DFT results

Within r2SCAN+rVV10, Im-3m Mo(111) on P-31c Ti3O(0001) is found to have a work of separation per unit area of 4.54 J m⁻², a shortest interatomic distance across the interface of 2.32 Å and a CPD of -0.689 eV.

Within r2SCAN+rVV10, orthorhombic Au₂O₃(010) covered by cubic PbSe(110) is found to have a work of separation per unit area of 1.64 J m⁻², a shortest interatomic distance across the interface of 1.85 Å and a dipole-induced potential shift at the interface of -1.71 eV.

orthorhombic Ba₂ZnSb₂(010) covered by cubic Sc₂O₃(100) was studied in r2SCAN+rVV10, where its work of separation per unit area equals 1.06 J m⁻², its shortest interatomic distance across the interface equals 2.33 Å and its dipole-induced potential shift at the interface equals -0.377 eV.

orthorhombic Cr₃C₂(001) covered by cubic LuRh₂(110) was studied in r2SCAN+rVV10, where its work of separation per unit area equals 4.22 J m⁻², its shortest interatomic distance across the interface equals 2.08 Å and its CPD equals -0.472 eV.

cubic ScSe(100) covered by tetragonal In(101) was studied in r2SCAN+rVV10, where its work of separation per unit area equals 0.958 J m⁻², its shortest interatomic distance across the interface equals 3.05 Å and its CPD equals 0.983 eV.

Within r2SCAN+rVV10, cubic Ge(110) covered by rhombohedral RbLuSe₂(112̄0) is found to have a work of separation per unit area of 0.897 J m⁻², a shortest interatomic distance across the interface of 2.47 Å and a dipole-induced potential shift at the interface of -1.51 eV.

Within r2SCAN+rVV10, cubic MgS(100) covered by cubic ZrO₂(111) is found to have a work of separation per unit area of 0.582 J m⁻², a shortest interatomic distance across the interface of 2.02 Å and a dipole-induced potential shift at the interface of -0.0163 eV.

Within r2SCAN+rVV10, P63/mmc Ru(0001) on R-3m Ba2NF(0001) (remark: this method failed a lab check: work of separation) is found to have a work of separation per unit area of 1.04 J m⁻².

Within r2SCAN+rVV10, rhombohedral TlSbTe₂(0001) covered by cubic GaAs(111)B is found to have a work of separation per unit area of 0.651 J m⁻², a shortest interatomic distance across the interface of 2.66 Å and a dipole-induced potential shift at the interface of 0.860 eV.

Fd-3m Si(111) on I-42d SiO2(101) was studied in r2SCAN+rVV10, where its work of separation per unit area equals 1.37 J m⁻², its shortest interatomic distance across the interface equals 1.64 Å and its dipole-induced potential shift at the interface equals -0.510 eV.

rhombohedral AgScO₂(0001) covered by rhombohedral MoS₂(0001) was studied in r2SCAN+rVV10, where its work of separation per unit area equals 1.02 J m⁻², its shortest interatomic distance across the interface equals 2.33 Å and its dipole-induced potential shift at the interface equals 0.723 eV.

tetragonal ScVO₄(100) covered by tetragonal Ba₂ZrO₄(110) was studied in r2SCAN+rVV10, where its work of separation per unit area equals 1.29 J m⁻², its shortest interatomic distance across the interface equals 1.78 Å and its dipole-induced potential shift at the interface equals -1.14 eV.

cubic BaMoO₃(100) covered by cubic Ag(100) was studied in r2SCAN+rVV10, where its work of separation per unit area equals 1.39 J m⁻², its shortest interatomic distance across the interface equals 2.45 Å and its CPD equals 1.06 eV.

Within r2SCAN+rVV10, trigonal Tm₂O₂S(0001) covered by tetragonal CdZnTe₂(112) [zincblende (110)] is found to have a work of separation per unit area of 0.337 J m⁻², a shortest interatomic distance across the interface of 2.06 Å and a dipole-induced potential shift at the interface of 0.529 eV.

cubic BaSnO₃(100) covered by tetragonal HfSiO₄(110) was studied in r2SCAN+rVV10, where its work of separation per unit area equals 1.09 J m⁻², its shortest interatomic distance across the interface equals 2.00 Å and its dipole-induced potential shift at the interface equals 1.63 eV.

tetragonal AlInP₂(100) [zincblende (110)] covered by tetragonal ZnSiAs₂(101) was studied in r2SCAN+rVV10, where its work of separation per unit area equals 1.01 J m⁻², its shortest interatomic distance across the interface equals 2.25 Å and its dipole-induced potential shift at the interface equals -0.0915 eV.

Within r2SCAN+rVV10, orthorhombic PbZrO₃(100) covered by orthorhombic CaZrO₃(001) is found to have a work of separation per unit area of 0.905 J m⁻², a shortest interatomic distance across the interface of 2.15 Å and a dipole-induced potential shift at the interface of -1.10 eV.

orthorhombic CsCuO(110) covered by rhombohedral NaN₃(112̄0) was studied in r2SCAN+rVV10, where its work of separation per unit area equals 0.254 J m⁻², its shortest interatomic distance across the interface equals 2.26 Å and its dipole-induced potential shift at the interface equals 1.25 eV.

In experiments on Ni on ZrO2, the work of adhesion is 0.9 J/m² (liquid metal). baddeleyite-structured ZrO₂(1̄11) with a Ni(001) overlayer was studied in r2SCAN+rVV10 (remark: this method failed a lab check: a work of adhesion's change between two substrates), where its interface separation energy equals 1.63 J m⁻², its work of adhesion (capped at twice the metal surface energy) equals 1.63 J m⁻² and its contact angle equals 116 degrees.

cubic Cu(100) covered by cubic Co₂MnGa(100) was studied in r2SCAN+rVV10, where its work of separation per unit area equals 3.36 J m⁻², its shortest interatomic distance across the interface equals 2.34 Å and its CPD equals -0.210 eV.

Within r2SCAN+rVV10, tetragonal Zr₃GeO₈(001) covered by cubic K₂PtCl₆(100) is found to have a work of separation per unit area of 0.256 J m⁻², a shortest interatomic distance across the interface of 2.82 Å and a dipole-induced potential shift at the interface of -1.12 eV.

I4/mmm Pt2Si(100) on F-43m CdSe(100) was studied in r2SCAN+rVV10 (remark: this method failed a lab check: work of separation), where its work of separation per unit area equals 1.43 J m⁻².

Pa-3 RuS2(100) on Fm-3m BaO(100) was studied in r2SCAN+rVV10, where its work of separation per unit area equals 0.582 J m⁻², its shortest interatomic distance across the interface equals 3.18 Å and its dipole-induced potential shift at the interface equals 1.23 eV.

Within r2SCAN+rVV10, tetragonal CaWO₄(112) covered by cubic Au(111) (remark: this method failed a lab check: work of separation) is found to have a work of separation per unit area of 0.491 J m⁻².